Relaxed structures from a DFT study of Hf on Si's site at the 90° Shockley partial in Si (Fd-3m)

They can include metastable forms and reference structures, such as a clean host or a free molecule. Learned potentials proposed many of the starting structures, and made any amorphous part.

The defect in the dipole's cell (HfSi575), relaxed in r2SCAN:
576
Lattice="18.8433 -18.9121 -0.0004 21.0148 18.9121 -0.0003 0 0 15.3992" pbc="T T T"
Si 23.087 -12.99 0.045
Si 18.676 -12.202 0.042
Si 25.259 -12.156 0.035
Si 11.955 -9.813 0.034
Si 14.187 -9.024 0
Si 9.705 -5.785 0.048
Si 30.736 5.965 0.027
Si 28.49 9.866 0.032
Si 15.169 12.171 0.038
Si 21.754 12.211 0.042
Si 17.345 12.997 0.046
Si 21.017 -16.151 0.108
Si 16.575 -15.35 0.099
Si 16.462 -12.989 0.052
Si 7.473 -6.649 0.053
Si 9.695 -3.369 0.069
Si 31.768 -2.867 0.131
Si 5.067 -2.746 0.112
Si 35.384 2.752 0.123
Si 8.649 2.898 0.128
Hf 30.696 3.323 0.124
Si 4.348 3.57 0.104
Si 32.988 6.714 0.053
Si 23.969 12.999 0.051
Si 17.25 15.347 0.105
Si 23.872 15.359 0.098
Si 19.424 16.16 0.109
Si 37.954 -0.394 0.204
Si 2.485 0.404 0.201
Si 4.741 -0.391 0.265
Si 35.696 0.395 0.278
Si 9.091 0.62 0.533
Si 31.338 -0.578 0.563
Si 29.048 -0.607 1.42
Si 11.359 0.63 1.421
Si 15.739 -0.394 1.686
Si 22.399 -0.388 1.749
Si 18 0.396 1.747
Si 24.658 0.399 1.687
Si 26.37 -5.924 1.84
Si 26.429 -3.586 1.798
Si 13.147 -3.47 1.822
Si 19.893 -3.541 1.822
Si 28.646 -2.894 1.785
Si 15.447 -2.739 1.815
Si 22.127 -2.738 1.811
Si 18.278 2.745 1.809
Si 24.935 2.75 1.823
Si 11.776 2.911 1.78
Si 27.228 3.474 1.816
Si 13.989 3.598 1.797
Si 20.512 3.551 1.82
Si 14.053 5.936 1.838
Si 15.3 -9.833 1.931
Si 21.949 -9.843 1.916
Si 28.522 -9.796 1.861
Si 17.531 -9.051 1.918
Si 24.145 -9.037 1.905
Si 30.738 -6.786 1.858
Si 17.559 -6.689 1.873
Si 24.163 -6.694 1.862
Si 19.79 -5.9 1.864
Si 13.085 -5.849 1.879
Si 20.627 5.91 1.861
Si 27.337 5.861 1.866
Si 16.258 6.705 1.861
Si 22.86 6.701 1.87
Si 9.688 6.8 1.857
Si 16.281 9.049 1.904
Si 22.897 9.064 1.916
Si 11.905 9.81 1.862
Si 25.128 9.849 1.928
Si 18.478 9.853 1.916
Si 17.712 -16.142 2.036
Si 19.905 -15.348 2.025
Si 13.103 -13.01 1.989
Si 19.792 -12.992 1.974
Si 15.329 -12.205 1.972
Si 21.989 -12.197 1.964
Si 10.815 -9.018 1.961
Si 10.827 -6.615 1.962
Si 32.916 -5.976 1.967
Si 6.316 -5.882 1.984
Si 32.857 -3.642 2.042
Si 6.244 -3.51 2.024
Si 35.003 -2.784 2.048
Si 8.465 -2.647 2.03
Si 5.443 2.77 2.04
Si 7.571 3.662 2.04
Si 7.51 5.994 1.966
Si 29.589 6.667 1.966
Si 29.6 9.061 1.972
Si 18.443 12.207 1.966
Si 25.106 12.22 1.97
Si 20.64 13.002 1.974
Si 20.537 15.358 2.026
Si 22.734 16.152 2.031
Si 1.416 -0.4 2.12
Si 39.024 0.409 2.123
Si 34.267 3.53 2.065
Si 34.662 -0.448 2.235
Si 5.808 0.423 2.214
Si 32.132 2.546 2.185
Si 8.087 -0.31 2.393
Si 32.39 0.232 2.463
Si 12.372 -0.303 3.416
Si 28.041 0.315 3.415
Si 25.746 -0.396 3.584
Si 14.664 0.407 3.586
Si 29.645 -3.754 3.735
Si 16.547 -3.538 3.746
Si 23.199 -3.529 3.738
Si 18.807 -2.751 3.743
Si 25.421 -2.739 3.714
Si 12.023 -2.644 3.739
Si 19.073 -0.4 3.679
Si 21.327 0.408 3.68
Si 28.399 2.656 3.72
Si 14.993 2.75 3.714
Si 21.589 2.759 3.746
Si 17.214 3.541 3.738
Si 10.774 3.76 3.731
Si 18.644 -9.837 3.848
Si 25.227 -9.825 3.834
Si 27.423 -9.05 3.789
Si 20.857 -9.045 3.836
Si 14.197 -6.665 3.808
Si 20.885 -6.688 3.793
Si 27.423 -6.732 3.769
Si 29.642 -6.057 3.771
Si 16.451 -5.901 3.793
Si 23.099 -5.885 3.781
Si 23.845 3.549 3.751
Si 17.322 5.897 3.781
Si 23.967 5.911 3.79
Si 10.781 6.065 3.769
Si 12.999 6.742 3.767
Si 19.536 6.7 3.791
Si 26.226 6.674 3.799
Si 13.002 9.062 3.788
Si 19.571 9.058 3.836
Si 26.254 9.058 3.848
Si 15.198 9.837 3.834
Si 21.785 9.852 3.846
Si 16.469 -12.984 3.905
Si 23.087 -12.991 3.895
Si 18.681 -12.196 3.893
Si 25.259 -12.157 3.885
Si 11.932 -9.845 3.883
Si 14.171 -9.046 3.85
Si 7.471 -6.642 3.908
Si 9.704 -5.783 3.899
Si 9.694 -3.368 3.919
Si 30.745 3.377 3.926
Si 30.726 5.798 3.885
Si 32.956 6.667 3.904
Si 28.487 9.876 3.891
Si 15.169 12.171 3.886
Si 21.754 12.212 3.893
Si 17.346 12.994 3.901
Si 23.969 12.999 3.901
Si 23.872 15.359 3.948
Si 21.016 -16.151 3.959
Si 16.603 -15.341 3.967
Si 31.777 -2.915 3.996
Si 5.067 -2.746 3.962
Si 35.423 2.763 3.992
Si 8.65 2.898 3.977
Si 4.348 3.57 3.955
Si 17.251 15.343 3.966
Si 19.424 16.159 3.962
Si 4.742 -0.39 4.115
Si 37.963 -0.395 4.06
Si 2.486 0.404 4.052
Si 35.711 0.4 4.13
Si 31.333 -0.65 4.425
Si 9.09 0.62 4.383
Si 29.054 -0.623 5.271
Si 11.358 0.63 5.271
Si 15.738 -0.395 5.535
Si 24.672 0.406 5.533
Si 26.427 -3.587 5.648
Si 28.642 -2.904 5.633
Si 22.409 -0.385 5.595
Si 17.998 0.396 5.597
Si 11.774 2.911 5.63
Si 13.987 3.598 5.646
Si 28.522 -9.797 5.711
Si 30.739 -6.788 5.709
Si 17.559 -6.69 5.723
Si 24.164 -6.693 5.711
Si 13.083 -5.853 5.728
Si 19.792 -5.899 5.713
Si 26.369 -5.925 5.689
Si 13.146 -3.473 5.672
Si 19.897 -3.54 5.671
Si 15.445 -2.741 5.665
Si 22.133 -2.734 5.659
Si 18.274 2.745 5.661
Si 24.97 2.751 5.657
Si 27.276 3.483 5.658
Si 20.508 3.552 5.673
Si 14.052 5.936 5.688
Si 20.627 5.911 5.711
Si 27.34 5.863 5.72
Si 16.257 6.706 5.71
Si 22.861 6.702 5.72
Si 9.689 6.8 5.707
Si 11.905 9.809 5.712
Si 13.097 -13.017 5.835
Si 19.795 -12.99 5.825
Si 15.324 -12.208 5.821
Si 21.991 -12.195 5.814
Si 15.296 -9.837 5.78
Si 21.95 -9.841 5.766
Si 17.528 -9.053 5.767
Si 10.814 -9.024 5.809
Si 24.145 -9.036 5.754
Si 10.826 -6.619 5.81
Si 32.921 -5.99 5.824
Si 6.314 -5.878 5.837
Si 7.511 5.994 5.816
Si 29.6 6.627 5.801
Si 16.281 9.049 5.754
Si 29.61 9.035 5.806
Si 22.896 9.065 5.766
Si 25.128 9.848 5.777
Si 18.477 9.853 5.767
Si 18.443 12.205 5.819
Si 25.106 12.219 5.819
Si 20.64 13.003 5.825
Si 17.724 -16.14 5.896
Si 19.915 -15.345 5.882
Si 32.863 -3.662 5.905
Si 6.243 -3.508 5.875
Si 34.989 -2.761 5.895
Si 8.465 -2.646 5.88
Si 31.961 2.659 5.894
Si 5.447 2.77 5.888
Si 34.19 3.522 5.875
Si 7.573 3.663 5.889
Si 20.537 15.358 5.878
Si 22.733 16.152 5.882
Si 1.42 -0.4 5.973
Si 39.03 0.41 5.977
Si 34.627 -0.412 6.072
Si 5.809 0.424 6.064
Si 8.088 -0.309 6.243
Si 32.344 0.32 6.26
Si 12.37 -0.304 7.266
Si 28.046 0.313 7.266
Si 25.749 -0.395 7.434
Si 14.662 0.406 7.434
Si 19.076 -0.399 7.526
Si 21.332 0.409 7.525
Si 27.425 -9.047 7.638
Si 20.884 -6.688 7.642
Si 27.426 -6.727 7.618
Si 29.646 -6.051 7.621
Si 16.451 -5.901 7.642
Si 23.098 -5.885 7.631
Si 29.65 -3.746 7.584
Si 16.548 -3.538 7.595
Si 23.2 -3.529 7.588
Si 18.809 -2.75 7.591
Si 25.422 -2.738 7.564
Si 12.022 -2.646 7.588
Si 14.988 2.75 7.563
Si 28.396 2.656 7.58
Si 21.602 2.76 7.588
Si 17.207 3.542 7.585
Si 23.866 3.548 7.588
Si 10.774 3.76 7.582
Si 17.32 5.898 7.63
Si 23.969 5.911 7.638
Si 10.781 6.064 7.62
Si 12.999 6.741 7.618
Si 19.535 6.701 7.64
Si 13.003 9.061 7.639
Si 23.09 -12.989 7.745
Si 18.677 -12.2 7.742
Si 25.261 -12.155 7.735
Si 11.93 -9.848 7.733
Si 18.641 -9.84 7.697
Si 25.229 -9.822 7.684
Si 14.169 -9.047 7.7
Si 20.855 -9.046 7.685
Si 14.197 -6.666 7.657
Si 9.704 -5.786 7.747
Si 30.719 5.798 7.743
Si 26.226 6.676 7.651
Si 19.569 9.059 7.686
Si 26.255 9.057 7.697
Si 15.2 9.833 7.687
Si 21.784 9.853 7.695
Si 28.494 9.86 7.729
Si 15.172 12.165 7.743
Si 21.753 12.213 7.743
Si 17.343 13.003 7.749
Si 23.968 13 7.75
Si 21.029 -16.149 7.809
Si 16.564 -15.347 7.8
Si 16.462 -12.988 7.752
Si 7.473 -6.652 7.751
Si 9.694 -3.37 7.768
Si 31.776 -2.886 7.835
Si 5.066 -2.742 7.812
Si 35.364 2.759 7.818
Si 8.65 2.899 7.828
Si 30.728 3.382 7.77
Si 4.356 3.572 7.805
Si 32.952 6.664 7.753
Si 17.243 15.356 7.811
Si 23.872 15.36 7.798
Si 19.42 16.163 7.81
Si 37.949 -0.392 7.905
Si 2.49 0.405 7.903
Si 4.744 -0.388 7.966
Si 35.69 0.403 7.974
Si 31.337 -0.607 8.249
Si 9.09 0.621 8.233
Si 29.06 -0.618 9.122
Si 11.359 0.63 9.121
Si 15.737 -0.396 9.383
Si 22.407 -0.386 9.443
Si 17.997 0.396 9.442
Si 24.669 0.405 9.382
Si 26.37 -5.923 9.538
Si 26.43 -3.585 9.497
Si 13.145 -3.473 9.521
Si 19.896 -3.54 9.52
Si 28.645 -2.9 9.482
Si 15.444 -2.741 9.513
Si 22.132 -2.735 9.508
Si 18.271 2.745 9.503
Si 24.962 2.751 9.507
Si 11.775 2.911 9.481
Si 27.267 3.482 9.512
Si 13.987 3.598 9.498
Si 20.502 3.552 9.509
Si 14.053 5.936 9.538
Si 15.296 -9.836 9.63
Si 21.951 -9.841 9.615
Si 28.523 -9.796 9.561
Si 17.528 -9.053 9.616
Si 24.146 -9.035 9.603
Si 30.74 -6.786 9.557
Si 17.558 -6.69 9.572
Si 24.165 -6.692 9.56
Si 13.083 -5.853 9.577
Si 19.791 -5.899 9.562
Si 20.626 5.91 9.558
Si 27.337 5.863 9.574
Si 16.258 6.705 9.562
Si 22.859 6.703 9.566
Si 9.689 6.801 9.557
Si 16.282 9.048 9.607
Si 22.896 9.066 9.613
Si 11.906 9.81 9.562
Si 25.127 9.85 9.625
Si 18.477 9.855 9.616
Si 17.72 -16.14 9.723
Si 19.912 -15.345 9.719
Si 13.096 -13.014 9.684
Si 19.795 -12.99 9.672
Si 15.323 -12.207 9.67
Si 21.991 -12.195 9.662
Si 10.814 -9.023 9.658
Si 10.826 -6.618 9.66
Si 32.918 -5.979 9.67
Si 6.315 -5.877 9.678
Si 32.856 -3.647 9.748
Si 6.243 -3.507 9.721
Si 34.985 -2.754 9.746
Si 8.465 -2.646 9.729
Si 31.958 2.661 9.725
Si 5.447 2.771 9.741
Si 34.186 3.526 9.73
Si 7.574 3.663 9.741
Si 7.512 5.994 9.666
Si 29.595 6.634 9.655
Si 29.607 9.04 9.656
Si 18.442 12.209 9.666
Si 25.106 12.221 9.668
Si 20.639 13.004 9.674
Si 20.535 15.36 9.726
Si 22.732 16.153 9.731
Si 1.416 -0.399 9.819
Si 39.024 0.411 9.821
Si 34.62 -0.406 9.925
Si 5.81 0.424 9.915
Si 8.088 -0.309 10.093
Si 32.334 0.325 10.112
Si 12.372 -0.303 11.115
Si 28.038 0.309 11.114
Si 25.742 -0.398 11.283
Si 14.664 0.407 11.284
Si 29.648 -3.749 11.433
Si 16.547 -3.538 11.444
Si 23.197 -3.53 11.437
Si 18.806 -2.751 11.439
Si 25.419 -2.742 11.413
Si 12.023 -2.644 11.438
Si 19.07 -0.4 11.373
Si 21.322 0.407 11.37
Si 28.38 2.652 11.435
Si 14.993 2.75 11.413
Si 21.578 2.759 11.427
Si 17.214 3.54 11.436
Si 23.828 3.552 11.419
Si 10.775 3.76 11.432
Si 18.643 -9.837 11.546
Si 25.228 -9.824 11.533
Si 14.17 -9.045 11.55
Si 20.857 -9.046 11.534
Si 27.424 -9.049 11.487
Si 14.197 -6.665 11.507
Si 20.884 -6.688 11.491
Si 27.425 -6.729 11.467
Si 29.645 -6.053 11.47
Si 16.451 -5.9 11.492
Si 23.098 -5.886 11.48
Si 17.322 5.897 11.48
Si 23.962 5.913 11.485
Si 10.781 6.065 11.47
Si 12.999 6.743 11.468
Si 19.536 6.7 11.489
Si 26.22 6.678 11.502
Si 13.003 9.063 11.489
Si 19.571 9.058 11.535
Si 26.251 9.061 11.545
Si 15.199 9.839 11.536
Si 21.785 9.852 11.545
Si 16.595 -15.341 11.636
Si 16.468 -12.983 11.598
Si 23.088 -12.99 11.594
Si 18.681 -12.197 11.59
Si 25.259 -12.157 11.585
Si 11.931 -9.844 11.583
Si 7.47 -6.639 11.595
Si 9.705 -5.783 11.596
Si 9.695 -3.368 11.617
Si 35.411 2.766 11.647
Si 30.714 3.395 11.596
Si 30.717 5.811 11.595
Si 32.954 6.668 11.603
Si 28.485 9.881 11.568
Si 15.169 12.173 11.59
Si 21.754 12.212 11.592
Si 17.343 13.003 11.597
Si 23.969 13 11.599
Si 23.872 15.359 11.647
Si 21.017 -16.15 11.656
Si 31.772 -2.883 11.684
Si 5.067 -2.745 11.661
Si 8.651 2.899 11.679
Si 4.348 3.57 11.654
Si 17.243 15.355 11.658
Si 19.42 16.162 11.659
Si 4.742 -0.39 11.815
Si 37.952 -0.392 11.752
Si 2.485 0.404 11.751
Si 35.698 0.408 11.821
Si 31.323 -0.606 12.104
Si 9.091 0.62 12.084
Si 29.039 -0.628 12.974
Si 11.36 0.63 12.971
Si 15.739 -0.394 13.234
Si 24.65 0.399 13.226
Si 26.421 -3.593 13.346
Si 28.637 -2.91 13.33
Si 22.394 -0.389 13.289
Si 18 0.396 13.295
Si 24.91 2.752 13.33
Si 11.776 2.912 13.331
Si 27.188 3.479 13.326
Si 13.989 3.598 13.347
Si 28.522 -9.795 13.411
Si 30.739 -6.784 13.409
Si 17.559 -6.688 13.422
Si 24.161 -6.697 13.41
Si 19.79 -5.9 13.411
Si 26.367 -5.929 13.387
Si 13.085 -5.849 13.427
Si 13.146 -3.47 13.37
Si 19.892 -3.541 13.368
Si 15.446 -2.739 13.363
Si 22.126 -2.739 13.357
Si 32.087 2.64 13.44
Si 18.278 2.745 13.358
Si 20.512 3.551 13.367
Si 14.053 5.936 13.388
Si 20.627 5.91 13.41
Si 27.328 5.862 13.423
Si 16.258 6.705 13.41
Si 22.859 6.701 13.418
Si 9.688 6.801 13.407
Si 11.905 9.812 13.412
Si 13.105 -13.003 13.532
Si 19.792 -12.992 13.523
Si 15.331 -12.202 13.518
Si 21.989 -12.197 13.513
Si 15.301 -9.831 13.479
Si 21.948 -9.844 13.465
Si 17.531 -9.051 13.465
Si 10.814 -9.019 13.508
Si 24.144 -9.039 13.453
Si 10.827 -6.615 13.509
Si 32.916 -5.974 13.52
Si 6.316 -5.881 13.532
Si 7.511 5.994 13.516
Si 29.578 6.676 13.484
Si 16.281 9.049 13.455
Si 22.897 9.064 13.464
Si 29.596 9.067 13.49
Si 25.128 9.849 13.476
Si 18.478 9.853 13.465
Si 18.443 12.207 13.513
Si 25.106 12.22 13.518
Si 20.64 13.003 13.523
Si 17.712 -16.141 13.58
Si 19.905 -15.347 13.574
Si 32.854 -3.641 13.598
Si 6.244 -3.51 13.573
Si 34.989 -2.76 13.595
Si 8.465 -2.647 13.58
Si 5.444 2.77 13.589
Si 34.259 3.538 13.556
Si 7.571 3.663 13.59
Si 20.537 15.359 13.574
Si 22.733 16.153 13.58
Si 1.415 -0.399 13.669
Si 39.023 0.41 13.671
Si 34.634 -0.412 13.772
Si 5.808 0.423 13.764
Si 8.087 -0.309 13.943
Si 32.357 0.325 13.949
Si 12.372 -0.303 14.966
Si 27.952 0.232 14.961
Si 25.686 -0.448 15.131
Si 14.665 0.407 15.135
Si 19.076 -0.397 15.227
Si 21.33 0.409 15.226
Si 28.175 2.553 15.235
Si 27.424 -9.047 15.338
Si 20.876 -6.697 15.342
Si 27.425 -6.727 15.318
Si 29.644 -6.048 15.321
Si 16.458 -5.891 15.342
Si 23.088 -5.901 15.331
Si 29.648 -3.742 15.285
Si 23.176 -3.551 15.287
Si 16.551 -3.532 15.295
Si 25.391 -2.776 15.264
Si 18.811 -2.747 15.291
Si 12.023 -2.644 15.288
Si 14.994 2.75 15.263
Si 21.596 2.76 15.289
Si 17.215 3.541 15.287
Si 23.855 3.549 15.289
Si 10.774 3.76 15.281
Si 17.322 5.897 15.33
Si 23.965 5.911 15.338
Si 10.781 6.065 15.319
Si 12.999 6.742 15.317
Si 19.537 6.7 15.34
Si 13.003 9.062 15.338
Si 18.639 -9.843 15.397
Si 25.228 -9.823 15.383
Si 20.852 -9.053 15.385
Si 14.206 -6.65 15.357
Si 26.219 6.678 15.351
Si 19.571 9.058 15.385
Si 26.253 9.06 15.397
Si 15.199 9.837 15.384
Si 21.786 9.851 15.395
